Calculated properties

TiN(100) (clean surface), reaction LaCp3 → C15H14La* + H* (by C-H scission, with the H going to the surface's N; LaCp3 = tris(cyclopentadienyl)lanthanum), 1.16 nm² surface unit cell | RPBE//r2SCAN+rVV10 (remark: r2SCAN+rVV10 missed its lab check on barriers) | activation barrier (from the adsorbed state): 1.05 eV | transition-state energy (relative to the separated reactants): 1.95 eV
aminated m-HfO₂(001) with 3.8 bridging NH₂/nm² and 3.8 bridging OH/nm², reaction C4H9S* + H* → BuSH at a full inhibitor layer of butanethiol (bound by BuSH + NH2* → C4H9S* + NH3; 3.8 per nm²), 1.06 nm² surface unit cell | rev-vdW-DF2//r2SCAN+rVV10 (remark: r2SCAN+rVV10 missed its lab check on layers' densities and losses; a lower path may exist; the slab has a lower form) | activation barrier: 0.97 eV
pristine Ru(0001), reaction C3H8N* + H2O → NMe3 + OH* at a full inhibitor layer of trimethylamine (bound by NMe3 → C3H8N* + ½ H2; 3.2 per nm²), 1.57 nm² surface unit cell | r2SCAN+rVV10 (remark: this method missed its lab check on layers' densities and losses; includes a rearrangement of the surface) | activation barrier (from the adsorbed state): 1.01 eV
OCH₃-terminated α-cristobalite SiO₂(101) (4.9 OCH₃/nm²), reaction C-H* + RuO4 → C-(RuO4·H)*, 1.63 nm² surface unit cell | rev-vdW-DF2//r2SCAN+rVV10 (remark: r2SCAN+rVV10 missed its lab check on barriers) | activation barrier (from the adsorbed state): 0.92 eV | transition-state energy (relative to the separated reactants): 0.57 eV
pristine W(110), reaction C7H18NO2Si* → C3H8N* + C4H10O2Si* at a full inhibitor layer of (3-aminopropyl)triethoxysilane (bound by APTES → SiC7H18NO2* + C2H5O*; 1.3 per nm²), 1.48 nm² surface unit cell | optB88-vdW//r2SCAN+rVV10 (remark: r2SCAN+rVV10 missed its lab check on layers' densities and losses) | activation barrier: 0.82 eV
Si(110) covered by a monolayer of hydrogen (one atom bound to each uppermost Si), reaction Ru(dmbd)(CO)3 → Ru(dmbd)(CO)2* + CO (Ru(dmbd)(CO)3 = tricarbonyl(2,3-dimethylbutadiene)ruthenium), 1.25 nm² surface unit cell | ωB97M-V//r2SCAN+rVV10 (remark: r2SCAN+rVV10 missed its lab check on barriers) | activation barrier (from the adsorbed state): 1.51 eV | transition-state energy (relative to the separated reactants): 0.96 eV